compound, symmetry, system, method, remark, result
M'-type YTaO4, -, sheared by +3.6% between the [010] and [001] axes, AM05, -, CBM effective mass 1.71 m0
Mn3Pt, Pm-3m, -, GGA-PBEsol, not the ground state, ΔH_f -0.06 eV/atom
NaGaAsH, P6_3mc, -, MACE-MPA-0 (machine-learned potential), -, second-order elastic constant C44 14.93 GPa; ν (Hill average) 0.253; polycrystalline longitudinal sound velocity 3.933 km s⁻¹; aggregate shear-wave velocity V_S 2.261 km s⁻¹; elastic-constant Debye temperature T_D 280.0 K
Sn4GeS4Se6, P3m1, -, MACE-MPA-0+D3(BJ) (machine-learned potential), -, minimum optical phonon frequency ω_min at the Γ point (imaginary modes negative) 12.10 1/cm
CdZnPbSe4, I-4, at the lattice parameters of CdZnSnSe4, HSE06 hybrid DFT, -, calculated minimum vertical band gap 1.102 eV; orientationally averaged effective hole mass (harmonic average) 0.260 m0
Hf2V3Rh, R-3m, -1% (0001) biaxial strain, HSE06 hybrid DFT, -, calculated band-gap energy 0.00 eV
Ge3S4Se2, -, two-dimensional (2D) nanosheet, r2SCAN meta-GGA, -, calculated minimum vertical band gap 0.281 eV
Cs2Al2Se3S, Pm, -, GGA-PBEsol, without LO-TO splitting, highest phonon wavenumber at q = 0 (without LO–TO splitting) 472 1/cm